Calculated properties

We ran DFT-PBE on the (11-20) surface plane of KScSTe (R3m) (film 4.1 angstroms in thickness) and found that its avg. NN distance rNN is 2.731 Å, its z_max − z_min of the slab's atomic positions is 2.927 Å and its shortest interatomic contact is 2.438 Å.